We ran AM05 on CaNiGeSi2 in I4mm (remark: doubtful: it includes the strain energy of another functional's geometry) and found that its heat of formation is -0.53 eV atom⁻¹.

We ran rev-vdW-DF2 on Sr2Zn2In2GaPb3 in C2, no. 5 (remark: doubtful: it includes the strain energy of another functional's geometry) and found that its heat of formation is -0.24 eV atom⁻¹.

When Cd2SnO4 in C2/m, no. 12 is calculated with LDA, the heat of formation is -1.41 eV atom⁻¹.

We ran SevenNet-l3i5 (machine-learned potential) on LiLu2RuO6 in P21/c, no. 14 and found that its heat of formation is -2.47 eV atom⁻¹.

We ran LDA on TiHfNiAu in P4mm, no. 99 and found that its heat of formation is -0.42 eV atom⁻¹.

We ran LDA on CaAl2C2 in P-3m1, no. 164 and found that its heat of formation is -0.29 eV atom⁻¹.

When Zr5Zn in P-62m, no. 189 is calculated with LDA (remark: doubtful: it includes the strain energy of another functional's geometry), the heat of formation is 0.00 eV atom⁻¹.

When ZrAgNi4 in F-43m, no. 216 is calculated with HSE06, the heat of formation is -0.25 eV atom⁻¹.

We ran r2SCAN on BaCa2ZnO4 in Cmmm, no. 65 and found that its heat of formation is -2.51 eV atom⁻¹.

When Ta2FeCoPd4 in Cmmm, no. 65 is calculated with HSE06, the heat of formation is -0.41 eV atom⁻¹.

We ran PET-OMat-S (machine-learned potential) on IrPdCuAl in F-43m, no. 216 and found that its heat of formation is -0.51 eV atom⁻¹.

We ran r2SCAN-L on Sn2CuIn in P4/mmm, no. 123 (remark: doubtful: it includes the strain energy of another functional's geometry) and found that its heat of formation is 0.30 eV atom⁻¹.

We ran revTPSS on Hf3Mo2Pd in P4/mmm (remark: doubtful: it includes the strain energy of another functional's geometry) and found that its heat of formation is -0.30 eV atom⁻¹.

We ran PBEsol on Sc2MnNi2Sn in P-3m1, no. 164 and found that its heat of formation is -0.37 eV atom⁻¹.

When RuRh3 in P4/mmm, no. 123 is calculated with PET-OMat-S (machine-learned potential), the heat of formation is 0.01 eV atom⁻¹.

We ran SevenNet-0 (machine-learned potential) on MgPbCdSnTe4 in P2/m, no. 10 and found that its heat of formation is -0.47 eV atom⁻¹.